DFT results

r²SCAN gives SrNb10SiO19 (space group P63) an electron density of states mass of 6.9 m_e, an effective density of conduction states at 300 K of 4.5e+20 per cm³, a distance to the next conduction band of its spin of 0.00 eV, a hole mass of 8.1 m_e, a hole density of states mass of 8.1 m_e and an effective density of valence states at 300 K of 5.8e+20 per cm³.